Calculated properties

Cu2SnS2Te (space group Imm2, orthorhombic)
functional: SG4
volume: 21.9 Å³ per atom

Cu2CdSnS4 (space group Fmm2)
functional: r2SCAN meta-GGA
volume: 21.2 Å³ per atom

C6Cl4S6Os2 (space group C2/m), at 2 GPa
functional: rVV10
volume: 23.3 Å³ per atom

Be4CdTe5 (space group P3m1, trigonal)
functional: DFT (PBEsol)
volume: 24.3 Å³ per atom

La4Te3 (space group R-3m, rhombohedral)
functional: DFT (PBEsol)
volume: 34.5 Å³ per atom

MgSn3PbSe5 (space group Cm, monoclinic)
functional: HSE06 hybrid DFT
volume: 26.6 Å³ per atom

LaFeAl4 (space group Pmma, orthorhombic)
functional: PET-OMat-S (machine-learned potential)
volume: 18.4 Å³ per atom

Pb3Zn4S7 (space group Cm, monoclinic)
functional: r2SCAN meta-GGA
volume: 24.9 Å³ per atom

TaHfW2 (space group Fm-3m, cubic)
functional: HSE06 hybrid DFT
volume: 17.3 Å³ per atom

ordered Hg0.25Mg0.5Zn0.25Te (space group Pmm2, orthorhombic)
functional: DFT (PBEsol)
volume: 32.1 Å³ per atom

Ba2SrCaP2O (space group Cmcm)
functional: MS-PBEl
volume: 27.8 Å³ per atom

PtAuPb2 (space group P-3m1, trigonal)
functional: MS2
volume: 23.0 Å³ per atom